Simulation summary

formula & symmetry & system & functional & remark & result \\
\hline
Mg2GeSiO6 & Cc & +1.2% biaxial strain in the (010) plane & rigid-ion Morse (force field) & - & mean in-plane stress σ_∥ (positive = tensile) 2.146 GPa \\
Mn₂Co₆As₂P & Pmmn, orthorhombic & - & PBE & - & largest local magnetic moment (spin contribution) 3.010 Bohr magnetons \\
iron vanadate-II & - & +0.75% shear strain between [001] and [010] & PET-OMat-S (machine-learned potential) & not the ground state & E_strain 0.119 meV/atom; shearing stress (τ) 0.410 GPa \\
AlNO₄ & I4̄, tetragonal & - & PBEsol & - & low-frequency dielectric constant 5.2 \\
YSc₂InN₄ & I4̄m2, tetragonal & - & PBEsol & - & lattice constant a 4.620 Å; cell parameter along the c axis 9.225 Å; ρ_calc 5.897 g/cm^3; average nearest-neighbor distance 2.237 Å \\
HfZrTi2Si4 & Pm & - & PBEsol & - & ΔE_f -0.89 eV/atom \\
W₃GeSi₅ & Cm, monoclinic & - & revTPSS & doubtful & density of states N(E) averaged over approximately E_F ± 0.2 eV 0.089 states/eV per atom \\
InGa₃Al₂N₆ & P4̄m2, tetragonal & -1.5% biaxial strain in the (110) plane & PET-OMat-S (machine-learned potential) & without LO-TO splitting & ω_max(Γ) 760 cm⁻¹ \\
La₂YLuO₆ & P3m1, trigonal & -2% biaxial strain in the (0001) plane & r2SCAN & - & effective mass of electrons 1.53 m₀ \\
LiBS2 & I-42d & - & PBEsol & doubtful: it includes the strain energy of another functional's geometry & ΔE_f -0.85 eV/atom \\
TiCu & P4/nmm, tetragonal & -4.5% biaxial strain in the (001) plane, other dimensions held & LDA & - & average nearest-neighbor distance 2.456 Å; minimum first-shell coordination distance d_min of Cu 2.407 Å; distance from Cu to its farthest first-shell neighbor 2.687 Å \\
spinel Y₂CdSe₄ & - & - & revPBE & - & calculated energy gap 0.70 eV \\